Formula & Method & Remark & Result \\
\hline
melt-quenched amorphous GeTeSeS (atomic ratio Ge:Te:Se:S = 30:20:5:45) & r²SCAN with HSE06's shift & a learned potential made the glass & refractive index at a wavelength of 1550 nm 2.537 \\
melt-quenched amorphous Si–Al–B–O–N (24.8 at.% Si, 8.6 at.% Al, 4.1 at.% B, 50 at.% O and 12.5 at.% N) & r²SCAN with HSE06's shift & a learned potential made the glass & calculated E_Tauc 5.93 eV; refractive index at a wavelength of 633 nm 1.613 \\
melt-quenched amorphous Nb24.5Bi5.7O69.8 & r²SCAN with HSE06's shift & a learned potential made the glass & calculated E_Tauc 3.95 eV \\
melt-quenched amorphous B20Y12.8Al7.2O60 & r²SCAN+rVV10 & a learned potential made the glass & mass density (ρ) 3.527 g/cm3; E 83.9 GPa; average coordination number of the cations 4.51; average distance between bonded atoms 1.915 Å; energy of formation from the elements -3.15 eV per atom \\
melt-quenched amorphous GeAsS (atomic ratio Ge:As:S = 21.5:24:54.5) & a learned potential & - & mass density (ρ) 3.020 g/cm3; atomic number density ρ0 35.61 atoms/nm³; average coordination number 2.67 \\
melt-quenched amorphous Si–Al–Zr–O–N (21.1 at.% Si, 12.6 at.% Al, 6.9 at.% Zr, 28.5 at.% O and 30.9 at.% N) & r²SCAN with HSE06's shift & a learned potential made the glass & calculated E_Tauc 3.87 eV; refractive index at a wavelength of 633 nm 1.983 \\
melt-quenched amorphous GeTe2Se2 & r²SCAN+rVV10 & a learned potential made the glass & mass density (ρ) 4.859 g/cm3; E 17.0 GPa; average coordination number 2.42; average distance between bonded atoms 2.524 Å; energy of formation from the elements -0.0639 eV per atom \\
melt-quenched amorphous GeAsSbTe (atomic ratio Ge:As:Sb:Te = 37:22:11:30) & r²SCAN with HSE06's shift & a learned potential made the glass & refractive index at a wavelength of 1550 nm 4.956 \\
melt-quenched amorphous Sn16.2Si8.8W6.2O68.8 & r²SCAN+rVV10 & a learned potential made the glass & mass density (ρ) 5.254 g/cm3; E 73.9 GPa; average coordination number of the cations 5.05; average distance between bonded atoms 1.914 Å; energy of formation from the elements -2.13 eV per atom \\
melt-quenched amorphous Ti20.3Ge13O66.7 & r²SCAN & a learned potential made the glass & static dielectric constant ε0 18.2 \\
a-Bi$_{2}$O$_{3}$-TiO$_{2}$-Nb$_{2}$O$_{5}$ (molar ratio 35:60.1:4.9) & r²SCAN+rVV10 & a learned potential made the glass & mass density (ρ) 6.729 g/cm3; E 78.6 GPa; average coordination number of the cations 5.59; average distance between bonded atoms 2.135 Å; energy of formation from the elements -2.40 eV per atom \\
melt-quenched amorphous B–Si–Y–O–N (16.7 at.% B, 13.1 at.% Si, 9.9 at.% Y, 48.2 at.% O and 12 at.% N) & r²SCAN+rVV10 & a learned potential made the glass & mass density (ρ) 3.148 g/cm3; E 85.1 GPa; average coordination number of the cations 4.18; average distance between bonded atoms 1.846 Å; energy of formation from the elements -2.63 eV per atom \\
a-Ca7Zr2La & r²SCAN & a learned potential made the glass & mass density (ρ) 2.579 g/cm3; average coordination number 12.2; average distance between bonded atoms 3.788 Å; energy of formation from the elements 0.159 eV per atom \\
melt-quenched amorphous Zn29.3Sn8.6Hf5.2O56.9 & r²SCAN+rVV10 & a learned potential made the glass & mass density (ρ) 6.533 g/cm3; E 110 GPa; average coordination number of the cations 4.85; average distance between bonded atoms 2.027 Å; energy of formation from the elements -1.95 eV per atom \\
melt-quenched amorphous SiN:H (32 at.% Si, 38 at.% N and 30 at.% H, mass density 2.687 g cm⁻³) & r²SCAN & a learned potential made the glass & static dielectric constant ε0 7.97 \\
melt-quenched amorphous Si28.6Li9.5O61.9 & r²SCAN+rVV10 & a learned potential made the glass & mass density (ρ) 2.272 g/cm3; E 63.6 GPa; average coordination number of the cations 3.90; average distance between bonded atoms 1.709 Å; energy of formation from the elements -2.88 eV per atom \\